## orthorhombic Br₁₀Rb₃S₂Ta₂Tl (space group Pmm2)
TPSS results
mean electron effective mass: 1.21 m_e

## cubic Au₄InSr (space group F4̄3m), strontium-site potassium, 12.5% K
GGA-PBEsol results
reflectance at 589 nm: 65.21 %
refractive index at 589 nm: 1.905
extinction coefficient at 589 nm: 3.669
refractive index at 193 nm: 1.329
extinction coefficient at 193 nm: 1.514

## tetragonal Mg₅Zn(110) surface (space group P4/mmm), 8.9 Å film
GGA-PBEsol results
density of states within about 0.2 eV of the Fermi level: 0.404 states/eV per atom

## triclinic Al₂As₆Ga₃In (space group P1), arsenic-site tin (site 6 of 6), 1 in 12
r²SCAN results
lattice constant a: 4.081 Å
lattice constant b: 7.078 Å
lattice constant c: 10.85 Å
mean distance from the doped site to its 4 nearest neighbours: 2.603 Å
change in volume per atom: 2.412 %

## cubic MnMoV₂ (space group Fm3̄m)
PET-OMat-S (machine-learned potential) results
remark: without LO-TO splitting
highest zone-center phonon frequency: 274 cm-1

## InGaP2 (space group R-3m), (11-20) surface, 4.0 Å film
HSE results
calculated smallest direct gap: 1.388 eV
expt.: bulk Ga0.5In0.5P (alloy, F-43m): band gap 1.9 eV (298 K, direct, random alloy (disordered Ga/In))

## orthorhombic ordered Cd₀.₇₅Hg₀.₂₅Se (space group Pmn2₁), mercury-site thallium, 1 in 4
r²SCAN+rVV10 results
remark: doubtful: it includes the strain energy of another functional's geometry
substitution energy: 0.46 eV

## CsInBiH (space group P3m1), (11-20) surface, 9.5 Å film
AM05 results
calculated band gap: 1.10 eV

## orthorhombic C₂PSeSn₄ (space group Amm2)
SevenNet-0 (machine-learned potential) results
volume: 19.3 Å³/atom

## tetragonal CuGa₂Ir₂MnTi₂ (space group P4̄m2), gallium-site tin, 1 in 8
r²SCAN+SOC results
density of states within about 0.4 eV of the Fermi level: 0.338 states/eV per atom

## tetragonal AlCu₂Y₃ (space group P4/mmm)
HISS results
density of states within about 0.4 eV of the Fermi level: 0.485 states/eV per atom

## monoclinic Al₃In₂N₆Sc (space group Cm), neutral antisite aluminum on the indium sublattice (site 2 of 2), 36-atom cell
DFT-LDA results
calculated widest gap near the Fermi level: 1.929 eV
calculated gap between filled and empty levels: 1.929 eV

## orthorhombic Cu₃NiO₆ (space group Cmmm), oxygen-site chlorine (4-fold site), 1 in 18
PBEsol+DMFT results
largest lasting moment of a d shell in the paramagnet: 1.121 μB
largest instantaneous moment of a d shell: 1.484 μB

## hexagonal B₆NbSc₂ (space group P6/mmm)
r²SCAN+rVV10 results
density of states within about 0.4 eV of the Fermi level: 0.171 states/eV per atom

## monoclinic ordered Mg₀.₅Cd₀.₅S₀.₂₅Te₀.₇₅ (space group Pm), sulfur-site arsenic, 1 in 4
HSE results
calculated gap between filled and empty levels: 0.000 eV

## trigonal ordered In₀.₈₇₅Al₀.₁₂₅N (space group P3m1), neutral indium vacancy defect (site 3 of 7), 48-atom cell
B3PW91 results
net spin moment of the cell: 3 μB
largest spin moment on one atom: 0.578 μB

## hexagonal La₄Si₅Zn₃ (space group P6̄m2), zinc-site aluminum (site 2 of 2), 1 in 9
GGA-PBEsol results
density of states within about 0.4 eV of the Fermi level: 0.443 states/eV per atom

## tetragonal N₂TeU₂(101) surface (space group I4/mmm), 11.0 Å film
PBEsol+SOC results
surface energy: 1.31 J/m2

## orthorhombic Co₅CuTi₆(001) surface (space group Immm), 18.8 Å film
GGA-PBEsol results
work function: 4.11 eV

## triclinic Re₂Si₁₆Ta₉ (space group P1), far pair
r²SCAN+SOC results
remark: doubtful: it includes the strain energy of another functional's geometry
interaction energy of the pair (negative for attraction): -0.251 eV

## tetragonal ordered NbW₀.₅Mo₀.₅ (space group P4/mmm), neutral antisite niobium on the tungsten sublattice, 32-atom cell, from the pure elements
rev-vdW-DF2 results
remark: doubtful: it includes the strain energy of another functional's geometry
formation energy: 0.00 eV

## rhombohedral Ag₂AuPt(112̄0) surface (space group R3̄m), 7.0 Å film
PET-OMat-S (machine-learned potential) results
surface energy: 1.11 J/m2

## monoclinic AgLa₂OP₂ (space group C2/m)
MACE-MPA-0 (machine-learned potential) results
formation energy: -1.76 eV/atom

## tetragonal AgCu₃P₄Sr₂ (space group P4̄m2), neutral phosphorus vacancy defect (site 2 of 3), 30-atom cell
r²SCAN results
mean outward shift of the defect site's first shell of neighbours: 0.107 Å
largest shift of a host atom: 0.138 Å